First-principles data

* interstitial H in amorphous In-Ga-Sn-Zn oxide (In:Ga:Sn:Zn = 2:1:1:2), Fermi level at the conduction band minimum, against ½H2: HSE06 (relaxed in HSE06) (remark: a learned potential made the glass; the activation energy is too high, to judge by measurements on In-Ga-Zn oxides) standard deviation over samples of the lowest formation energy plus long-range migration barrier (charge +1) 0.12 eV